Relaxed structures from a DFT study of interstitial B at the Si core of the basal 30° Shockley partial in SiC (P63mc)

They can include metastable forms and reference structures, such as a clean host or a free molecule. Learned potentials proposed many of the starting structures, and made any amorphous part.

The defect in the perfect supercell (BC448Si448, charge +3), relaxed in r2SCAN:
897
Lattice="18.6574 -20.1532 -1.5388 18.6574 20.1532 1.5388 0 0 12.3107" pbc="T T T"
Si 18.767 -19.918 -1.345
Si 17.758 -17.581 0.046
C 17.768 -15.718 0.012
Si 15.985 -15.099 0.003
Si 21.334 -15.095 0.012
C 15.991 -13.222 0.002
C 21.324 -13.219 0.005
Si 14.212 -12.59 0.001
Si 19.548 -12.584 0.005
Si 24.878 -12.593 0.002
C 14.215 -10.7 0
C 19.546 -10.697 0.002
C 24.875 -10.701 0.001
Si 10.662 -10.078 -0.001
Si 15.991 -10.072 0.001
Si 21.323 -10.071 0.002
Si 26.652 -10.078 0
C 10.662 -8.19 0
C 15.992 -8.188 0.001
C 21.322 -8.187 0.001
C 26.651 -8.19 0
Si 7.113 -7.563 -0.001
Si 12.44 -7.557 0
Si 17.769 -7.554 0.001
Si 23.098 -7.555 0
Si 28.425 -7.562 -0.001
C 7.109 -5.665 0
C 12.439 -5.663 0
C 17.769 -5.662 0
C 23.099 -5.662 0
C 28.428 -5.665 -0.002
Si 31.966 -5.054 -0.003
Si 5.341 -5.048 0
Si 10.665 -5.04 0
Si 15.993 -5.038 0
Si 21.321 -5.037 0
Si 26.647 -5.041 -0.001
C 5.336 -3.153 0.002
C 10.662 -3.151 0.001
C 15.992 -3.15 0
C 26.652 -3.152 -0.001
C 31.976 -3.158 -0.002
C 21.322 -3.15 0
Si 3.582 -2.526 0.012
Si 8.892 -2.52 0.002
Si 14.217 -2.519 0.001
Si 19.545 -2.519 0
Si 24.872 -2.519 -0.001
Si 30.189 -2.523 -0.002
C 3.547 -0.632 0.022
C 8.884 -0.626 0.003
C 14.215 -0.625 0.001
C 19.546 -0.624 0
C 24.878 -0.625 -0.001
C 30.215 -0.628 -0.002
Si 5.352 0.005 0.008
Si 10.667 -0.001 0.002
Si 15.994 -0.001 0
Si 21.322 -0.001 -0.001
C 15.108 -15.748 1.536
C 20.436 -15.73 1.546
C 13.328 -13.23 1.539
C 18.658 -13.219 1.544
C 23.989 -13.224 1.543
Si 16.879 -12.587 1.542
Si 22.215 -12.586 1.545
C 11.551 -10.703 1.538
C 16.88 -10.699 1.54
C 22.211 -10.698 1.542
Si 13.326 -10.075 1.539
Si 18.657 -10.071 1.541
Si 23.988 -10.074 1.541
C 7.997 -8.19 1.538
C 13.327 -8.189 1.539
C 18.657 -8.187 1.54
C 23.987 -8.188 1.539
C 29.316 -8.191 1.538
Si 9.776 -7.56 1.539
Si 15.104 -7.555 1.54
Si 20.434 -7.554 1.54
Si 25.762 -7.558 1.539
C 9.774 -5.664 1.539
C 15.104 -5.663 1.539
C 20.434 -5.662 1.539
C 25.763 -5.664 1.538
C 31.091 -5.668 1.537
Si 8.002 -5.042 1.539
Si 13.329 -5.039 1.539
Si 18.657 -5.037 1.539
Si 23.985 -5.038 1.538
Si 29.308 -5.045 1.537
C 7.998 -3.152 1.54
C 13.327 -3.151 1.539
C 23.987 -3.15 1.538
C 29.315 -3.154 1.538
C 18.657 -3.15 1.539
Si 6.232 -2.521 1.543
Si 11.554 -2.52 1.54
Si 16.881 -2.519 1.539
Si 22.209 -2.519 1.538
Si 27.533 -2.521 1.538
Si 32.828 -2.532 1.548
C 6.219 -0.626 1.546
C 11.55 -0.625 1.541
C 16.881 -0.624 1.539
C 22.212 -0.624 1.538
C 27.545 -0.626 1.537
C 32.899 -0.638 1.523
Si 8.006 0.001 1.543
Si 13.33 -0.001 1.54
Si 18.658 -0.001 1.539
Si 23.986 -0.001 1.538
Si 29.315 0 1.536
C 7.996 1.888 1.543
C 13.327 1.887 1.54
C 18.658 1.888 1.538
C 23.989 1.888 1.538
C 29.321 1.886 1.537
C 34.67 1.864 1.523
Si 9.779 2.52 1.541
Si 15.105 2.517 1.539
Si 20.434 2.518 1.538
Si 25.763 2.519 1.538
Si 31.089 2.522 1.537
C 4.446 4.42 1.545
C 9.773 4.413 1.54
C 15.104 4.413 1.538
C 20.435 4.414 1.537
C 25.766 4.413 1.538
C 31.097 4.411 1.538
Si 8 5.04 1.542
Si 13.328 5.035 1.539
Si 18.657 5.034 1.538
Si 23.987 5.036 1.537
Si 29.315 5.039 1.538
C 7.995 6.926 1.54
C 13.326 6.925 1.538
C 18.657 6.927 1.537
C 23.988 6.926 1.537
C 29.32 6.925 1.538
Si 11.549 7.553 1.539
Si 16.88 7.551 1.537
Si 22.212 7.553 1.537
Si 27.541 7.556 1.538
C 11.548 9.45 1.538
C 16.88 9.453 1.536
C 22.212 9.453 1.536
C 27.543 9.451 1.538
Si 13.323 10.067 1.537
Si 18.657 10.064 1.535
Si 23.991 10.069 1.538
C 13.322 11.96 1.536
C 18.655 11.969 1.532
C 23.989 11.963 1.538
Si 15.093 12.577 1.535
Si 20.433 12.584 1.535
C 15.095 14.481 1.535
C 20.423 14.515 1.53
Si 18.644 15.056 1.512
C 18.621 17.143 1.475
Si 18.662 -20.122 1.607
C 18.66 -18.249 1.557
Si 20.446 -17.612 1.558
Si 18.662 -15.094 1.553
C 0.93 -0.574 1.614
Si 2.722 0.032 1.581
Si 34.652 -0.011 1.58
C 2.677 1.905 1.553
Si 4.464 2.536 1.552
Si 16.698 17.49 1.561
Si 17.766 -17.616 3.097
C 17.77 -15.734 3.087
Si 15.991 -15.108 3.08
Si 21.329 -15.104 3.087
C 15.991 -13.227 3.078
C 21.323 -13.223 3.083
Si 14.213 -12.592 3.078
Si 19.548 -12.585 3.083
Si 24.879 -12.592 3.081
C 14.215 -10.702 3.078
C 19.546 -10.698 3.08
C 24.876 -10.701 3.08
Si 10.662 -10.078 3.077
Si 15.991 -10.073 3.079
Si 21.323 -10.071 3.08
Si 26.652 -10.078 3.079
C 10.662 -8.19 3.077
C 15.992 -8.188 3.079
C 21.322 -8.187 3.079
C 26.651 -8.19 3.077
Si 7.111 -7.561 3.076
Si 12.44 -7.557 3.078
Si 17.768 -7.554 3.079
Si 23.098 -7.555 3.078
Si 28.425 -7.562 3.077
C 7.106 -5.664 3.076
C 12.439 -5.663 3.078
C 17.769 -5.662 3.078
C 23.099 -5.662 3.077
C 28.427 -5.665 3.076
Si 31.969 -5.052 3.078
Si 5.336 -5.044 3.077
Si 10.665 -5.04 3.078
Si 15.993 -5.038 3.078
Si 21.321 -5.037 3.078
Si 26.647 -5.041 3.077
C 5.33 -3.152 3.076
C 10.662 -3.151 3.079
C 15.992 -3.15 3.078
C 26.652 -3.152 3.076
C 31.973 -3.157 3.083
C 21.322 -3.15 3.077
Si 3.569 -2.515 3.089
Si 8.892 -2.52 3.079
Si 14.217 -2.519 3.078
Si 19.545 -2.519 3.078
Si 24.872 -2.519 3.077
Si 30.191 -2.523 3.078
C 3.57 -0.621 3.102
C 8.884 -0.625 3.082
C 14.215 -0.625 3.079
C 19.546 -0.624 3.077
C 24.878 -0.625 3.076
C 30.216 -0.628 3.071
C 35.556 -0.633 3.078
Si 5.353 0.006 3.092
Si 10.667 -0.001 3.08
Si 15.993 -0.001 3.078
Si 21.322 -0.001 3.077
Si 26.65 -0.001 3.076
Si 31.982 0.001 3.079
C 5.336 1.89 3.087
C 10.661 1.887 3.08
C 15.992 1.888 3.078
C 21.323 1.888 3.077
C 26.655 1.887 3.076
C 31.989 1.882 3.073
Si 7.119 2.524 3.084
Si 12.441 2.518 3.079
Si 17.77 2.517 3.077
Si 23.099 2.518 3.076
Si 28.426 2.52 3.076
Si 33.755 2.517 3.082
C 7.109 4.415 3.082
C 12.438 4.413 3.078
C 17.769 4.414 3.076
C 23.1 4.414 3.076
C 28.431 4.412 3.077
Si 5.339 5.046 3.085
Si 10.663 5.036 3.079
Si 15.992 5.034 3.077
Si 21.323 5.035 3.076
Si 26.651 5.037 3.076
Si 31.98 5.039 3.077
C 10.661 6.925 3.078
C 15.992 6.926 3.076
C 21.323 6.927 3.075
C 26.654 6.925 3.076
Si 8.885 7.557 3.079
Si 14.215 7.552 3.077
Si 19.546 7.552 3.075
Si 24.877 7.554 3.076
Si 30.206 7.557 3.077
C 8.883 9.451 3.078
C 14.215 9.451 3.076
C 19.546 9.454 3.074
C 24.878 9.451 3.076
Si 10.658 10.071 3.078
Si 15.991 10.066 3.076
Si 21.324 10.07 3.074
Si 26.656 10.073 3.077
C 15.992 11.967 3.075
C 21.32 11.971 3.072
Si 12.431 12.586 3.076
Si 17.767 12.582 3.071
Si 23.103 12.59 3.075
C 17.767 14.514 3.062
C 23.094 14.494 3.073
Si 15.966 15.068 3.086
Si 21.325 15.108 3.081
C 15.956 16.971 3.12
C 21.315 17.011 3.07
Si 19.58 17.678 3.13
Si 18.651 -20.145 4.635
C 18.659 -18.265 4.629
Si 20.438 -17.624 4.626
C 15.105 -15.74 4.618
C 20.435 -15.738 4.623
Si 18.661 -15.104 4.624
C 13.327 -13.228 4.617
C 18.658 -13.224 4.621
C 23.988 -13.226 4.62
Si 16.88 -12.59 4.618
Si 22.214 -12.59 4.621
C 11.55 -10.702 4.616
C 16.88 -10.701 4.617
C 22.211 -10.7 4.619
Si 13.326 -10.076 4.617
Si 18.657 -10.072 4.619
Si 23.988 -10.075 4.618
C 7.996 -8.19 4.615
C 13.327 -8.189 4.617
C 18.657 -8.187 4.618
C 23.987 -8.188 4.617
C 29.316 -8.191 4.615
Si 9.776 -7.559 4.616
Si 15.104 -7.556 4.617
Si 20.433 -7.554 4.617
Si 25.762 -7.558 4.616
C 9.773 -5.664 4.616
C 15.104 -5.663 4.617
C 20.434 -5.662 4.617
C 25.763 -5.664 4.615
C 31.091 -5.668 4.615
Si 8.001 -5.042 4.616
Si 13.329 -5.039 4.617
Si 18.657 -5.037 4.617
Si 23.984 -5.038 4.616
Si 29.309 -5.044 4.615
C 7.997 -3.152 4.616
C 13.327 -3.151 4.617
C 23.987 -3.15 4.616
C 29.315 -3.153 4.616
C 18.657 -3.15 4.617
Si 6.229 -2.52 4.619
Si 11.554 -2.52 4.617
Si 16.881 -2.519 4.617
Si 22.209 -2.519 4.616
Si 27.533 -2.521 4.615
Si 32.861 -2.524 4.618
C 0.896 -0.622 4.648
C 6.223 -0.625 4.627
C 11.549 -0.625 4.619
C 16.881 -0.624 4.617
C 22.212 -0.624 4.616
C 27.545 -0.626 4.613
C 32.875 -0.629 4.612
Si 2.679 0.011 4.638
Si 8.006 0.001 4.623
Si 13.329 -0.001 4.618
Si 18.658 -0.001 4.616
Si 23.987 -0.001 4.615
Si 29.315 0 4.613
Si 34.639 0.005 4.623
C 2.669 1.892 4.628
C 7.998 1.888 4.622
C 13.327 1.887 4.618
C 18.658 1.888 4.616
C 23.989 1.888 4.615
C 29.321 1.886 4.613
C 34.653 1.886 4.617
Si 4.452 2.528 4.625
Si 9.779 2.52 4.62
Si 15.105 2.517 4.617
Si 20.434 2.518 4.615
Si 25.763 2.519 4.615
Si 31.09 2.521 4.615
C 4.444 4.416 4.622
C 9.773 4.413 4.619
C 15.103 4.413 4.616
C 20.435 4.414 4.615
C 25.766 4.413 4.615
C 31.098 4.411 4.615
Si 8.001 5.04 4.62
Si 13.328 5.035 4.617
Si 18.658 5.034 4.615
Si 23.987 5.036 4.615
Si 29.316 5.039 4.615
C 7.996 6.926 4.619
C 13.326 6.925 4.616
C 18.657 6.927 4.614
C 23.988 6.926 4.615
C 29.32 6.924 4.616
Si 11.549 7.553 4.617
Si 16.88 7.551 4.615
Si 22.212 7.554 4.614
Si 27.541 7.556 4.615
C 11.548 9.449 4.616
C 16.881 9.452 4.614
C 22.211 9.454 4.612
C 27.543 9.451 4.615
Si 13.323 10.067 4.616
Si 18.656 10.068 4.612
Si 23.99 10.072 4.614
C 13.323 11.96 4.614
C 18.656 11.97 4.609
C 23.987 11.966 4.613
Si 15.095 12.578 4.618
Si 20.436 12.588 4.614
C 15.095 14.478 4.621
C 20.433 14.493 4.611
Si 18.664 15.107 4.612
C 18.655 17.011 4.601
Si 16.877 17.626 4.638
C 35.539 -0.629 6.149
Si 17.766 12.586 6.149
C 17.767 14.492 6.142
Si 17.762 -17.623 6.156
C 17.77 -15.74 6.163
Si 15.99 -15.108 6.157
Si 21.327 -15.108 6.16
C 15.992 -13.227 6.157
C 21.323 -13.226 6.16
Si 14.213 -12.592 6.156
Si 19.548 -12.587 6.158
Si 24.878 -12.594 6.158
C 14.215 -10.702 6.156
C 19.546 -10.699 6.157
C 24.875 -10.702 6.157
Si 10.662 -10.078 6.154
Si 15.991 -10.074 6.156
Si 21.323 -10.072 6.157
Si 26.652 -10.078 6.156
C 10.662 -8.19 6.154
C 15.992 -8.188 6.156
C 21.322 -8.187 6.156
C 26.651 -8.19 6.155
Si 7.112 -7.562 6.153
Si 12.44 -7.557 6.155
Si 17.768 -7.554 6.156
Si 23.098 -7.555 6.156
Si 28.425 -7.562 6.154
C 7.109 -5.664 6.154
C 12.438 -5.663 6.155
C 17.768 -5.662 6.156
C 23.099 -5.662 6.155
C 28.427 -5.665 6.153
Si 5.339 -5.045 6.152
Si 10.665 -5.04 6.155
Si 15.993 -5.038 6.156
Si 21.321 -5.037 6.155
Si 26.647 -5.04 6.154
Si 31.974 -5.048 6.151
C 5.333 -3.152 6.154
C 10.662 -3.152 6.156
C 15.992 -3.15 6.156
C 26.651 -3.151 6.154
C 31.981 -3.156 6.152
C 21.322 -3.15 6.155
Si 3.567 -2.521 6.152
Si 8.892 -2.521 6.156
Si 14.217 -2.519 6.156
Si 19.545 -2.518 6.155
Si 24.872 -2.519 6.154
Si 30.197 -2.522 6.153
C 3.554 -0.626 6.172
C 8.883 -0.626 6.161
C 14.215 -0.625 6.156
C 19.547 -0.624 6.155
C 24.879 -0.625 6.154
C 30.206 -0.628 6.152
Si 5.34 0.003 6.164
Si 10.666 -0.001 6.159
Si 15.994 -0.001 6.156
Si 21.323 -0.001 6.155
Si 26.652 -0.001 6.154
Si 31.971 0 6.15
C 5.331 1.887 6.163
C 10.661 1.887 6.158
C 15.992 1.888 6.155
C 21.324 1.888 6.154
C 26.655 1.887 6.154
C 31.985 1.885 6.153
Si 7.114 2.522 6.16
Si 12.441 2.518 6.157
Si 17.77 2.517 6.155
Si 23.099 2.518 6.154
Si 28.427 2.519 6.154
Si 33.752 2.526 6.154
C 7.108 4.413 6.159
C 12.438 4.413 6.156
C 17.769 4.414 6.154
C 23.1 4.414 6.154
C 28.432 4.412 6.154
Si 5.336 5.043 6.16
Si 10.663 5.036 6.157
Si 15.992 5.034 6.154
Si 21.323 5.035 6.154
Si 26.652 5.037 6.154
Si 31.981 5.042 6.155
C 10.661 6.925 6.156
C 15.992 6.925 6.154
C 21.323 6.927 6.153
C 26.654 6.925 6.154
Si 8.885 7.557 6.157
Si 14.215 7.552 6.155
Si 19.546 7.552 6.152
Si 24.877 7.555 6.153
Si 30.206 7.558 6.155
C 14.214 9.45 6.154
C 8.883 9.451 6.156
C 19.546 9.453 6.15
C 24.877 9.452 6.152
Si 10.659 10.071 6.155
Si 15.99 10.065 6.154
Si 21.324 10.069 6.151
Si 26.655 10.073 6.154
C 15.991 11.961 6.152
C 21.322 11.965 6.15
Si 12.431 12.587 6.154
Si 23.103 12.59 6.152
C 23.099 14.49 6.153
Si 15.986 15.101 6.154
Si 21.329 15.107 6.153
C 15.989 16.997 6.156
C 21.323 17.004 6.152
Si 19.556 17.636 6.16
C 18.655 -18.27 7.71
Si 20.436 -17.627 7.696
C 15.106 -15.742 7.698
C 20.434 -15.742 7.703
Si 18.66 -15.101 7.696
C 13.327 -13.228 7.695
C 18.658 -13.223 7.697
C 23.987 -13.229 7.698
Si 16.879 -12.589 7.695
Si 22.214 -12.588 7.696
C 11.55 -10.702 7.693
C 16.88 -10.7 7.695
C 22.211 -10.699 7.696
Si 13.326 -10.075 7.694
Si 18.657 -10.071 7.696
Si 23.988 -10.074 7.695
C 7.997 -8.19 7.692
C 13.327 -8.189 7.694
C 18.657 -8.187 7.695
C 23.987 -8.188 7.695
C 29.315 -8.191 7.693
Si 9.776 -7.56 7.693
Si 15.104 -7.556 7.694
Si 20.433 -7.554 7.695
Si 25.762 -7.558 7.694
C 9.774 -5.664 7.694
C 15.104 -5.663 7.694
C 20.434 -5.662 7.694
C 25.763 -5.663 7.693
C 31.09 -5.668 7.689
Si 8.003 -5.043 7.692
Si 13.328 -5.039 7.694
Si 18.657 -5.037 7.694
Si 23.984 -5.038 7.694
Si 29.309 -5.044 7.691
C 8 -3.152 7.694
C 13.327 -3.151 7.695
C 23.987 -3.15 7.693
C 29.315 -3.153 7.69
C 18.657 -3.15 7.694
Si 6.234 -2.522 7.69
Si 11.554 -2.52 7.695
Si 16.881 -2.519 7.694
Si 22.209 -2.519 7.694
Si 27.534 -2.521 7.692
Si 32.858 -2.525 7.687
C 0.886 -0.632 7.725
C 6.212 -0.627 7.705
C 11.55 -0.626 7.697
C 16.881 -0.624 7.694
C 22.212 -0.624 7.693
C 27.544 -0.626 7.694
C 32.867 -0.63 7.688
Si 2.667 0.006 7.703
Si 8.002 0 7.7
Si 13.33 -0.002 7.696
Si 18.658 -0.001 7.694
Si 23.987 -0.001 7.693
Si 29.314 0 7.692
Si 34.627 0.003 7.668
C 2.664 1.886 7.705
C 7.994 1.886 7.699
C 13.327 1.887 7.695
C 18.658 1.888 7.694
C 23.989 1.888 7.693
C 29.321 1.886 7.693
C 34.649 1.885 7.693
Si 4.448 2.524 7.699
Si 9.777 2.519 7.697
Si 15.105 2.517 7.694
Si 20.434 2.518 7.693
Si 25.763 2.519 7.693
Si 31.09 2.522 7.692
C 4.441 4.412 7.699
C 9.772 4.412 7.696
C 15.104 4.413 7.694
C 20.435 4.414 7.692
C 25.766 4.413 7.693
C 31.097 4.412 7.694
Si 7.999 5.039 7.697
Si 13.328 5.034 7.694
Si 18.658 5.034 7.693
Si 23.987 5.036 7.692
Si 29.316 5.039 7.694
C 7.995 6.925 7.697
C 13.326 6.924 7.694
C 18.658 6.926 7.692
C 23.989 6.926 7.692
C 29.32 6.925 7.694
Si 11.55 7.553 7.695
Si 16.88 7.55 7.692
Si 22.212 7.553 7.691
Si 27.541 7.556 7.693
C 11.548 9.45 7.694
C 16.88 9.449 7.691
C 22.212 9.452 7.69
C 27.542 9.451 7.692
Si 13.323 10.068 7.693
Si 18.657 10.066 7.689
Si 23.99 10.07 7.691
C 13.324 11.961 7.691
C 18.657 11.962 7.686
C 23.988 11.963 7.691
Si 15.097 12.583 7.689
Si 20.435 12.585 7.688
C 15.099 14.484 7.688
C 20.433 14.488 7.688
Si 18.659 15.1 7.681
C 18.654 16.998 7.679
Si 16.876 17.628 7.69
Si 17.757 -17.597 9.219
C 17.769 -15.727 9.237
Si 15.987 -15.102 9.235
Si 21.33 -15.098 9.233
C 15.992 -13.224 9.235
C 21.324 -13.221 9.235
Si 14.212 -12.591 9.233
Si 19.547 -12.585 9.235
Si 24.879 -12.593 9.235
C 14.215 -10.701 9.233
C 19.546 -10.698 9.235
C 24.875 -10.701 9.234
Si 10.662 -10.078 9.232
Si 15.991 -10.073 9.234
Si 21.323 -10.072 9.234
Si 26.652 -10.078 9.233
C 10.662 -8.19 9.232
C 15.992 -8.188 9.233
C 21.322 -8.187 9.234
C 26.651 -8.19 9.233
Si 7.113 -7.564 9.231
Si 12.44 -7.557 9.233
Si 17.768 -7.554 9.234
Si 23.098 -7.555 9.233
Si 28.425 -7.562 9.231
C 7.111 -5.666 9.232
C 12.439 -5.663 9.233
C 17.769 -5.662 9.233
C 23.099 -5.662 9.233
C 28.427 -5.665 9.231
Si 5.343 -5.05 9.227
Si 31.968 -5.051 9.225
Si 10.665 -5.041 9.233
Si 15.992 -5.038 9.233
Si 21.321 -5.037 9.233
Si 26.647 -5.04 9.232
C 5.343 -3.156 9.23
C 10.662 -3.152 9.234
C 15.992 -3.15 9.233
C 26.652 -3.151 9.231
C 31.973 -3.156 9.223
C 21.322 -3.15 9.233
Si 3.589 -2.531 9.207
Si 8.892 -2.521 9.234
Si 14.217 -2.519 9.234
Si 19.545 -2.518 9.233
Si 24.872 -2.519 9.232
Si 30.191 -2.523 9.228
C 8.884 -0.626 9.237
C 14.215 -0.625 9.234
C 19.546 -0.624 9.233
C 24.878 -0.625 9.232
C 30.213 -0.628 9.235
C 35.522 -0.636 9.206
Si 5.339 0.002 9.244
Si 10.667 -0.001 9.235
Si 15.994 -0.001 9.233
Si 21.322 -0.001 9.232
Si 26.651 -0.001 9.232
Si 31.978 0.002 9.224
Si 37.264 0.018 9.209
C 5.325 1.883 9.24
C 10.661 1.887 9.235
C 15.992 1.888 9.233
C 21.324 1.888 9.232
C 26.655 1.887 9.232
C 31.987 1.884 9.234
Si 7.114 2.521 9.238
Si 12.441 2.518 9.234
Si 17.77 2.517 9.232
Si 23.099 2.518 9.232
Si 28.427 2.52 9.232
Si 33.752 2.526 9.226
C 7.106 4.412 9.236
C 12.438 4.412 9.233
C 17.769 4.414 9.232
C 23.1 4.414 9.232
C 28.432 4.412 9.232
Si 5.334 5.04 9.236
Si 10.663 5.036 9.234
Si 15.993 5.033 9.232
Si 21.323 5.035 9.231
Si 26.651 5.037 9.232
Si 31.979 5.042 9.233
C 10.661 6.924 9.234
C 15.992 6.925 9.232
C 21.323 6.927 9.231
C 26.654 6.925 9.232
Si 8.885 7.556 9.235
Si 14.214 7.551 9.232
Si 19.546 7.551 9.23
Si 24.877 7.554 9.231
Si 30.205 7.558 9.232
C 14.213 9.448 9.231
C 8.883 9.45 9.234
C 19.546 9.452 9.229
C 24.877 9.451 9.23
Si 10.658 10.071 9.232
Si 15.989 10.063 9.229
Si 21.324 10.067 9.229
Si 26.655 10.072 9.231
C 15.989 11.958 9.227
C 21.323 11.962 9.227
Si 12.431 12.587 9.229
Si 17.763 12.576 9.221
Si 23.105 12.586 9.229
C 17.762 14.479 9.215
C 23.102 14.487 9.23
Si 15.983 15.095 9.222
Si 21.332 15.1 9.221
C 15.988 16.992 9.228
C 21.326 16.997 9.227
Si 19.558 17.624 9.199
C 3.53 -0.637 9.255
Si 34.642 0.018 10.712
Si 18.658 15.071 10.739
C 18.658 16.974 10.731
Si 16.866 17.617 10.75
C 18.666 -18.157 10.789
Si 20.479 -17.581 10.79
C 15.108 -15.744 10.775
C 20.443 -15.717 10.779
Si 18.66 -15.095 10.778
C 13.328 -13.229 10.772
C 18.658 -13.22 10.776
C 23.987 -13.227 10.773
Si 16.879 -12.586 10.774
Si 22.214 -12.587 10.775
C 11.55 -10.702 10.771
C 16.88 -10.699 10.773
C 22.211 -10.699 10.774
Si 13.326 -10.075 10.772
Si 18.657 -10.07 10.774
Si 23.988 -10.074 10.773
C 7.997 -8.19 10.771
C 13.327 -8.189 10.772
C 18.657 -8.187 10.773
C 23.987 -8.188 10.772
C 29.316 -8.191 10.77
Si 9.776 -7.56 10.771
Si 15.104 -7.555 10.772
Si 20.434 -7.554 10.773
Si 25.762 -7.558 10.771
C 9.774 -5.664 10.772
C 15.104 -5.663 10.772
C 20.434 -5.662 10.772
C 25.763 -5.664 10.771
C 31.091 -5.668 10.767
Si 8.003 -5.043 10.771
Si 13.329 -5.039 10.772
Si 18.657 -5.037 10.772
Si 23.985 -5.038 10.771
Si 29.308 -5.044 10.769
C 7.998 -3.152 10.773
C 13.327 -3.151 10.773
C 23.987 -3.15 10.771
C 29.315 -3.153 10.769
C 18.657 -3.15 10.772
Si 6.233 -2.522 10.772
Si 11.554 -2.52 10.773
Si 16.881 -2.519 10.772
Si 22.209 -2.519 10.771
Si 27.533 -2.521 10.77
Si 32.83 -2.53 10.759
C 6.217 -0.627 10.778
C 11.55 -0.625 10.774
C 16.881 -0.624 10.772
C 22.212 -0.624 10.771
C 27.545 -0.626 10.771
C 32.892 -0.634 10.778
Si 2.704 -0.009 10.804
Si 8.006 0 10.775
Si 13.33 -0.002 10.773
Si 18.658 -0.001 10.772
Si 23.986 -0.001 10.771
Si 29.314 0 10.771
C 2.641 1.865 10.786
C 7.995 1.886 10.775
C 13.327 1.887 10.773
C 18.658 1.888 10.771
C 23.989 1.888 10.771
C 29.321 1.886 10.771
C 34.66 1.882 10.776
Si 4.453 2.517 10.777
Si 9.778 2.519 10.774
Si 15.105 2.517 10.772
Si 20.434 2.518 10.771
Si 25.763 2.519 10.771
Si 31.089 2.522 10.771
C 4.437 4.406 10.777
C 9.772 4.412 10.773
C 15.104 4.413 10.771
C 20.435 4.414 10.77
C 25.766 4.413 10.771
C 31.097 4.411 10.772
Si 7.999 5.039 10.774
Si 13.328 5.034 10.772
Si 18.658 5.034 10.77
Si 23.987 5.036 10.77
Si 29.315 5.039 10.771
C 7.995 6.925 10.774
C 13.326 6.924 10.771
C 18.658 6.926 10.77
C 23.989 6.926 10.77
C 29.32 6.925 10.771
Si 11.549 7.553 10.772
Si 16.88 7.55 10.77
Si 22.212 7.553 10.77
Si 27.541 7.556 10.771
C 11.548 9.449 10.771
C 16.88 9.45 10.769
C 22.211 9.453 10.769
C 27.542 9.451 10.771
Si 13.322 10.066 10.77
Si 18.656 10.064 10.767
Si 23.991 10.069 10.769
C 13.322 11.959 10.768
C 18.656 11.964 10.765
C 23.99 11.961 10.768
Si 15.094 12.576 10.762
Si 20.438 12.578 10.763
C 15.094 14.478 10.758
C 20.436 14.482 10.763
C 0.759 -0.712 10.852
C 35.667 -0.712 12.238
Si 19.658 17.492 12.168
Si 26.65 -0.001 12.309
Si 31.98 0.003 12.307
C 5.329 1.887 12.318
C 10.661 1.887 12.313
C 15.992 1.888 12.311
C 21.323 1.888 12.31
C 26.655 1.887 12.309
C 31.989 1.884 12.31
Si 7.118 2.523 12.314
Si 12.441 2.518 12.312
Si 17.77 2.517 12.31
Si 23.099 2.518 12.309
Si 28.426 2.52 12.309
Si 33.753 2.524 12.309
C 7.107 4.413 12.313
C 12.438 4.413 12.311
C 17.769 4.414 12.309
C 23.1 4.414 12.309
C 28.431 4.412 12.31
Si 5.336 5.043 12.315
Si 10.663 5.036 12.312
Si 15.992 5.034 12.31
Si 21.323 5.035 12.309
Si 26.651 5.037 12.31
Si 31.98 5.041 12.311
C 10.661 6.925 12.311
C 15.992 6.926 12.309
C 21.323 6.927 12.309
C 26.654 6.925 12.31
Si 8.885 7.557 12.312
Si 14.214 7.551 12.31
Si 19.546 7.551 12.308
Si 24.877 7.554 12.309
Si 30.205 7.558 12.31
C 8.883 9.451 12.311
C 14.214 9.45 12.309
C 19.546 9.453 12.307
C 24.877 9.451 12.309
Si 10.658 10.071 12.31
Si 15.989 10.064 12.307
Si 21.324 10.068 12.309
Si 26.656 10.072 12.309
C 15.989 11.964 12.305
C 21.323 11.969 12.308
Si 12.431 12.586 12.307
Si 17.764 12.573 12.302
Si 23.11 12.581 12.308
C 17.759 14.498 12.292
C 23.11 14.48 12.309
Si 15.962 15.07 12.293
Si 21.347 15.07 12.296
C 15.956 16.973 12.29
C 21.378 16.973 12.303
B 18.325 18.638 13.28
